Calculated properties

TiN/HfO2 (1.8 nm)/SiO2 (0.7 nm) stack with 1 Ga in the cap plane, 3 vacancies in the oxygen plane and 4 vacancies in the contact plane by r2SCAN => gate voltage at threshold 0.0408 V, log10 of the gate leakage current density -2.77 A/cm², effective work function 4.25 eV